With DFT (PBEsol), we obtain for diffusion of the Ge_Sc-v_Sc complex in cubic scandium sesquioxide in Ia-3 (path: the lowest for long-range travel, charge -2) (remark: a rival form or path lies close; not checked against measurements) a lowest principal value of the saddle's elastic dipole less the ground state's orientation average (positive if it expands the crystal) of -10.7 eV, a middle principal value of the saddle's elastic dipole less the ground state's orientation average (positive if it expands the crystal) of -2.9 eV and a highest principal value of the saddle's elastic dipole less the ground state's orientation average (positive if it expands the crystal) of 7.0 eV.